crystal  space group  functional  remark  result
TiNbGe2As2  P4mm  DFT-r2SCAN  -  energy of formation -0.56 eV/atom
ZrHf$_{2}$S$_{4}$Se$_{2}$  Cm  HSE06+D3(BJ)  -  calculated band gap 1.25 eV
ordered In$_{0.2}$Al$_{0.8}$N  Imm2  PET-MAD-S 1.6 (machine-learned potential)  without LO-TO splitting  top optical phonon 793 cm-1
ordered In$_{0.25}$Ga$_{0.25}$Al$_{0.5}$Sb$_{0.5}$As$_{0.5}$  Cm  PET-OMAD-S (machine-learned potential)  -  volume 27.0 Å³/atom